DFT results

- Pb6STe5 (P-1), Sb_Pb defect (next to 1 S and 5 Te), 1 in every 12 substituted: PET-MAD-S 1.6 (machine-learned potential) substitution energy 1.38 eV
- PdAu4Ag3 (I4/mmm), (100)-oriented surface, film thickness 4.0 Å: EAM (force field) surface energy 1.12 J/m2
- SrZn2F6 (C2/m), (010)-oriented surface, film thickness 8.0 Å: HISS electron affinity 1.96 eV
- Pt2PdZn4 (I4/mmm), Ag substituting for Zn, 1 in 16: DFT-HSE06 density of states within about 0.4 eV of the Fermi level 0.215 states/eV per atom
- MnTiF6 (Fm-3m): DD-r²SCANH computed widest gap near the Fermi level 6.158 eV, computed gap between filled and empty levels 6.158 eV, largest spin moment on one atom 4.500 μB
- Pd4Bi3 (I4/mmm), (101) surface, 3.5 Å film: DFT-HSE06 (remark: doubtful) work function 4.56 eV
- CdZn4O5 (I-4m2), Cu_Zn defect (site 1 of 2), 1 in every 20 substituted: HLE16 computed gap between filled and empty levels 0.245 eV
- Hf2TaS4Se2 (C2/m): r²SCAN+SOC density of states within about 0.2 eV of the Fermi level 0.332 states/eV per atom
- Sc4Au3Sn (C2/m): DFT-r2SCAN lattice constant a 8.346 Å, lattice constant b 4.812 Å, lattice constant c 8.607 Å, density 9.034 g/cm³, mean distance to the nearest neighbour 2.873 Å, mean distance from Sn to its 14 nearest neighbours 3.262 Å
- LaZrPd2Sb2, (11-20)-cut slab, ≈9-Å-thick layer with the outermost La substituted by Lu, indices in the ordered crystal's lattice basis: HSE12 computed band gap 0.00 eV
- TiMoVO6 (P4_2nm), (100)-oriented surface, film thickness 7.0 Å: DFT-PBEsol (remark: doubtful) surface energy 0.93 J/m2
- Ru4NiSi5 (C2/m), (100)-oriented surface, film thickness 5.9 Å: DFT (LDA) (remark: doubtful: it includes the strain energy of another functional's geometry) surface energy 2.01 J/m2
- MoRu5 (Amm2), Nb_Mo defect, 1 in every 6 substituted: r²SCAN+SOC density of states within about 0.4 eV of the Fermi level 0.852 states/eV per atom
- Rb3FeO3 (C2/m), N substituting for O (5-fold site), 1 in 12: mBEEF (remark: doubtful: it includes the strain energy of another functional's geometry) substitution energy 4.06 eV
- Sr2La6Li3Mg (I4mm): DFT-PBEsol density of states within about 0.4 eV of the Fermi level 1.453 states/eV per atom, energy of mixing from SrLa3Mg2 and SrLa3Li2 in the P4/mmm structure 3.736 meV/atom
- MgPd5Zn2 (I4/mmm), neutral Pd vacancy (13-fold site), 32-atom cell, from the pure elements: DFT-r2SCAN defect formation energy 1.53 eV